Simulation summary

- spinel ZnGa2O4 (space group Fd-3m): HSE06 net spin moment 0.00 Bohr magnetons per atom
- Gd4C2Cl5 (space group #71), (001) face: r2SCAN WF 2.13 eV
- manganese metagermanate ilmenite, (01-12) face: HSE06, as a correction to r2SCAN+U+rVV10 HSE06 ionisation potential (IP) 6.35 eV, electron affinity (EA) from the HSE06 hybrid functional 2.77 eV
- InGa16Al15As32 (space group I-42m), (110) surface: r2SCAN surface energy 0.77 J/m²
- LaZrSbO6 (space group P312), no spin: r2SCAN calculated E_gap 4.00 eV
- Fe2(C2O4)(HPO4)2·2H2O (space group #2): r2SCAN+rVV10 shear modulus 23 GPa, E 58 GPa
- Heusler MgNi2Sn: r2SCAN shear modulus 55 GPa, E 144 GPa
- NiMn2S4 (nickel manganese sulfide) (space group #74), (110) face: r2SCAN (remark: on the NiMnS4 side of (110), C next to Mn, H to S) r²SCAN co-adsorption energy of adjacent CH4 fragments 1.24 eV